Computed values

## HfZr3CN3 (space group R3m, rhombohedral), -1.2% biaxial strain in the (0001) plane
PET-MAD-S 1.6 (machine-learned potential) results
E_strain: 4.507 meV atom⁻¹
avg. in-plane stress (+ = tension): -4.965 GPa

## TiCu intermetallic (space group C2/m, monoclinic)
SevenNet-0 (machine-learned potential) results
Hill-averaged shear modulus GH: 21.55 GPa
polycrystalline Young's modulus (Hill): 60.88 GPa
Poisson's ratio νH in the Hill approximation: 0.412
vL (polycrystal): 4.791 km/s
transverse elastic wave velocity in the polycrystal: 1.849 km/s
θD from elastic constants: 254.9 K
lab value: Cu0.5Ti0.5 (alloy, amorphous): Debye temperature 326 K (calorimetric, melt-spun ribbon, from low-temperature T^3 term, pulse calorimetry); TiCu (amorphous): Young's modulus 98.6 GPa (metallic glass), Poisson's ratio 0.36 (293 K)